compound, space group, theory, result
Y3Ni7Rh2, R-3m, r²SCAN, Bader volume averaged over Y sites 14.4 Å³; Bader volume averaged over Ni sites 14.4 Å³; Bader volume averaged over Rh sites 17.1 Å³
Cs2NiO2 (cesium nickel oxide), I4/mmm, r²SCAN+U+rVV10, Bader volume averaged over Cs sites 35.3 Å³; Bader volume averaged over Ni sites 21.6 Å³; Bader volume averaged over O sites 17.7 Å³
K3SbS4, I-43m, r²SCAN+rVV10, Bader volume averaged over K sites 21.3 Å³; Bader volume averaged over Sb sites 18.7 Å³; Bader volume averaged over S sites 35.4 Å³
SrAg2Au3, Cmcm, r²SCAN, Bader volume averaged over Sr sites 20.6 Å³; Bader volume averaged over Ag sites 20.5 Å³; Bader volume averaged over Au sites 24.8 Å³